Calculated properties

* lanthanum manganite [Pnma], +1.6% biaxial strain in the (001) plane, other dimensions held: GGA-PBEsol density of states within about 0.4 eV of the Fermi energy 0.200 states/eV per atom, spin polarisation near the Fermi level 24.44 %, largest on-site spin moment 3.247 μ_B, elastic strain energy 4.685 meV per atom, mean in-plane stress σ_∥ (positive = tensile) 4.395 GPa; vs expt.: unstrained LaMnO3 (orthorhombic, Pnma): ordered moment = 3.7 μB (for Mn, 4.2 K)
* Nb1 P1 Se10 Ta2 [Pmm2]: GGA-PBEsol theoretical band gap 0.0 eV